Simulation summary

C in an interstitial site at the coincidence boundary between TiSi2(001) (C54 phase) and TiN(111) (Ti-terminated), most stable interstitial site, one solute atom per 1.38 nm², matched at 7:19 surface cells, rotated by 4.2°, TiN strained by -3.1% and -3.6%, with a the shortest axis and c the longest; DFT (r2SCAN) (remark: not checked against measurements; an idealized interface, with no sites tried inside the TiN; may not be fully relaxed; the host has moments that may be an artifact; the interface was relaxed in a higher electronic state); interstitial segregation energy with respect to bulk TiSi2 (negative if segregation is exothermic) -2.46 eV
interstitial H at the (101) twin boundary in C54 TiSi2, most stable interstitial site, one solute atom per 0.80 nm², with a the shortest axis and c the longest; DFT (r2SCAN) (remark: not checked against measurements); interstitial segregation energy with respect to bulk TiSi2 (negative if segregation is exothermic) 0.10 eV
interstitial H at the coincidence interface of C54 TiSi2(001) with Ta-terminated WC-type TaN(0001), most stable interstitial site, one solute atom per 1.38 nm², matched at 7:19 surface cells, rotated by 4.2°, TaN strained by -1.2% and -1.8%, with a the shortest axis and c the longest; DFT (r2SCAN) (remark: not checked against measurements; an idealized interface, with no sites tried inside the TaN; the host has moments that may be an artifact); interstitial segregation energy with respect to bulk TiSi2 (negative if segregation is exothermic) -0.68 eV